orthorhombic Sm$_{3}$GaO$_{6}$ (Cmc2$_{1}$) by HSE06 (remark: 4f levels left out) → calculated lowest direct bandgap 5.47 eV
tetragonal CuGaSnSe$_{4}$ (I-4) by DD-r2SCANH with spin-orbit coupling → calculated E$_{gap}$ 1.35 eV; vs experimental value: CuGaSnSe4 (tetragonal): band gap = 1.42 eV
monoclinic K$_{3}$B$_{5}$PO$_{11}$(OH)$_{2}$ (P2/c) by r2SCAN → bulk elastic modulus 39 GPa
tetragonal Ga$_{2}$SiSe (I-42d) by HSE06 → calculated lowest direct bandgap 1.86 eV, calculated E$_{gap}$ with SO coupling 1.67 eV
hexagonal TlAs (P6$_{3}$mc) by r2SCAN+rVV10 → volume per atom 30.2 Å³/atom
rhombohedral Ca$_{3}$Bi$_{2}$Te$_{6}$ (R-3m) by r2SCAN+rVV10 → calculated E$_{gap}$ 1.14 eV
tetragonal Nd$_{2}$ScSi$_{2}$ (P4/mbm) by r2SCAN → formation energy per atom -0.78 eV per atom
orthorhombic NiIrSi (Pnma), (210) face by RPBE → RPBE-calculated adsorption energy E$_{ads}$ for CO -1.85 eV